{"compound": "Tb2Te2S", "space_group": "R-3m", "method": "HSE06+D3", "volume per atom [Å³/atom]": 28.6}
{"compound": "CuAlBPN4", "space_group": "I-4", "method": "r2SCAN", "calculated smallest direct band-gap energy E_g,dir [eV]": 3.17}
{"compound": "P2 S6 Sr2", "space_group": "P2_1/c", "method": "r2SCAN+rVV10", "shear modulus [GPa]": 18, "elastic modulus [GPa]": 46}
{"compound": "Na3Cu9P4S16", "space_group": "P-4m2", "method": "HSE06", "ΔH_f [eV atom⁻¹]": -0.53}
{"compound": "Pt3Cu6Ge", "space_group": "Cmmm", "system": "(151) surface", "method": "RPBE", "E_ads(H) from RPBE [eV]": -0.34}
{"compound": "K1 Nb4 Se4 Ta14", "space_group": "P4/mmm", "method": "r2SCAN", "volume per atom [Å³/atom]": 19.9}
{"compound": "Ba9 O30 Sn11", "space_group": "P1", "system": "(2-10) facet", "method": "r2SCAN", "remark": "may be polar", "E_surf [J/m²]": 1.14}
{"compound": "Al4 Co1 Pt2 Ru2", "space_group": "I4/mmm", "method": "r2SCAN", "calculated band gap E_g [eV]": 0.00}
{"compound": "B1 Cu2 Ga1 Te4", "space_group": "I-4", "method": "r2SCAN+rVV10", "ΔH_f [eV atom⁻¹]": -0.09}
{"compound": "B8 F1 N1 Sc6", "space_group": "P2_1/m", "method": "r2SCAN", "shear modulus [GPa]": 162, "elastic modulus [GPa]": 371}
{"compound": "CsTa8Te12", "space_group": "P-1", "method": "r2SCAN+rVV10", "shear modulus [GPa]": 15, "elastic modulus [GPa]": 36}
{"compound": "B3 Fe1", "space_group": "C2/m", "method": "r2SCAN", "remark": "the magnetic order is undecided", "total magnetic moment per atom [μB per atom]": 0.00}
{"compound": "F24 Mo3 Se1", "space_group": "Fm-3m", "method": "r2SCAN+D3", "volume per atom [Å³/atom]": 17.9}
{"compound": "Br11 V1 Zr6", "space_group": "P-1", "system": "(010) facet", "method": "r2SCAN+rVV10", "E_surf [J/m²]": 0.15}
{"compound": "CuMoO4-III", "space_group": "P-1", "method": "r2SCAN+U", "calculated band gap E_g [eV]": 1.25}
{"compound": "Mo12C", "space_group": "P4/nmm", "system": "(001) surface", "method": "r2SCAN", "work function [eV]": 4.19}
{"compound": "Ag1 Al2 Li1 O12 Si3 Ti1", "space_group": "P2_1", "method": "r2SCAN", "ΔH_f [eV atom⁻¹]": -2.87}
{"compound": "Al2 Ba1 Hf1 O6", "space_group": "P-1", "system": "(001) facet", "method": "the study of adsorption in HSE06 (starting from r2SCAN's structures)", "HSE06-calculated fluorine adsorption energy ΔE_F [eV]": 2.40}
{"compound": "F16 Hg1 Mo1 O16 P8 Tl6", "space_group": "C2/m", "method": "r2SCAN+rVV10", "volume per atom [Å³/atom]": 16.2}
{"compound": "Cl4 H1 In5 O6", "space_group": "P2_1/m", "method": "G0W0 from r2SCAN", "calculated E_g^QP (G₀W₀) [eV]": 4.28}
{"compound": "Cs3 H6 Lu1", "space_group": "P-1", "method": "HSE06", "calculated smallest direct band-gap energy E_g,dir [eV]": 3.84, "calculated band-gap energy (incl. SOC) [eV]": 3.66, "mass density [g/cc]": 3.95, "decomposition energy (negative if stable) [meV/atom]": 48}
{"compound": "F1 Hf1 La1 Mg1 O5 Sr1", "space_group": "P2_1", "system": "(11-1) facet", "method": "r2SCAN", "E_surf [J/m²]": 1.15}
{"compound": "La1 Rh2 Y1", "space_group": "Amm2", "system": "(111) facet", "method": "r2SCAN", "E_surf [J/m²]": 1.06}
{"compound": "B2 YRh", "method": "r2SCAN", "mass density [g/cc]": 7.99, "decomposition energy (negative if stable) [meV/atom]": -81, "energy of cohesion [eV atom⁻¹]": 5.65, "DOS at E_F [per eV per atom]": 0.44}
{"compound": "Al1 Pt2 Zn1", "space_group": "I4/mmm", "method": "r2SCAN+rVV10", "calculated band gap E_g [eV]": 0.00}
{"compound": "Ca2 O4 Ti1", "space_group": "Pbam", "method": "HSE06", "volume per atom [Å³/atom]": 12.1}
{"compound": "Nb1 O5 Ta1", "space_group": "P-1", "method": "HSE06", "calculated band gap E_g [eV]": 4.41}
{"compound": "Sc15VRu8OsPt7", "space_group": "Cm", "system": "(010) surface", "method": "r2SCAN", "E_surf [J/m²]": 1.95}
{"compound": "MgHf2N3", "space_group": "Immm", "system": "(001) surface", "method": "r2SCAN", "work function [eV]": 1.86}
{"compound": "Mo1 O7 Sn1 Ti1", "space_group": "P2_1/c", "method": "G0W0 from r2SCAN", "calculated E_g^QP (G₀W₀) [eV]": 3.02}
{"compound": "Mg1 Ni1 Pt2", "space_group": "P4/mmm", "method": "r2SCAN", "total magnetic moment per atom [μB per atom]": 0.30}
{"compound": "Al4 Cs1 Cu1 Ge4 S12 Zn1", "space_group": "I-4", "system": "neutral V_Ge center", "method": "r2SCAN+rVV10", "total magnetic moment change ΔM upon vacancy formation [μ_B]": 0.01}